DFT results

1. 2H-SSeW, isolated sheet, 4 layers thick: PET-OMat-S+D3(BJ) (machine-learned potential) cleavage energy E_cl 0.59 J/m²
2. In2SeS (P3m1), sheet, 1 layer: PET-OMat-S+D3(BJ) (machine-learned potential) cleavage energy E_cl 0.30 J/m²
3. BN (P6̄m2), isolated sheet, 1-layer-thick film: r2SCAN+rVV10 cleavage energy E_cl 0.36 J/m²